First-principles data

Calculations on triclinic lithium telluride LiTe (P-1, triclinic) with DFT-LDA (remark: doubtful: the gap is so narrow that the bands may be crossed or inverted) yield a theoretical band-gap energy of 0.10 eV.
Calculations on rhombohedral Ca4N2ClI (R-3m, rhombohedral) (+2.4% isotropic strain within the (11-20) plane) with r2SCAN meta-GGA yield an average volume per atom of 21.6 Å³/atom.
With r2SCAN meta-GGA, we obtain for Ru2AuGa4 (I4/mmm) an average volume per atom of 15.7 Å³/atom.
With rVV10, we obtain for Fe2BiNbO6 (R3) an average volume per atom of 12.5 Å³/atom.
With r2SCAN+D3(BJ), we obtain for hexagonal Ga2TeSe (P-6m2, hexagonal) (under uniaxial strain of -1.2% in the [11-20] direction) an average volume per atom of 27.2 Å³/atom.
With PET-OMat-S (machine-learned potential), we obtain for tetragonal hafnium cobalt vanadium germanide HfCoV2Ge2 (I4mm, tetragonal) a highest zone-center phonon frequency of the computed cell of 322.6 cm^-1.
Calculations on trigonal Ta2W3C2N3 (P3m1, trigonal) with SOGGA11 yield an average volume per atom of 10.6 Å³/atom.
Calculations on monoclinic Y10BC (C2/m, monoclinic) with r2SCAN meta-GGA yield a mean density of states in a window of roughly ±0.4 eV centred on EF of 1.292 states/eV per atom and a highest zone-center phonon frequency of the computed cell of 519.8 cm^-1.
Calculations on ScRhGa (P-6m2) with HSEsol+SOC yield a lowest optical-branch frequency at the BZ center (negative for an imaginary mode) of 96.70 cm^-1.
Calculations on tetragonal Mo-Ni-Ga compound MoNi2Ga (P4/mmm, tetragonal) with GGA-PBEsol (remark: doubtful) yield a Fermi velocity averaged over the Fermi surface of 3.417 10⁵ m/s.
Calculations on tetragonal SrSnSSe (P4/mmm, tetragonal) with MS2 yield a ΔHf of -1.29 eV per atom.
With r2SCAN meta-GGA, we obtain for monoclinic Mg-Co-Zn-Cd compound Mg2CoZn2Cd (C2/m, monoclinic) an average volume per atom of 16.7 Å³/atom.
Calculations on orthorhombic CsRbIBr (Imm2, orthorhombic) with TASK yield an electron band mass of 0.42 m₀.
Calculations on rhombohedral InAl4P4Sb (R3m, rhombohedral) with PET-MAD-S 1.6+D3(BJ) (machine-learned potential) (remark: without LO-TO splitting) yield an ω_max(Γ) of 464 cm^-1.
Calculations on La2Rh2Sb (Immm) with r2SCAN+SOC yield a theoretical band-gap energy of 0.00 eV.
With r2SCAN meta-GGA, we obtain for rhombohedral Mg4ZnS3Se2 (R3m, rhombohedral) (+1% isotropic strain within the (0001) plane) (remark: without LO-TO splitting) an ω_max(Γ) of 397 cm^-1.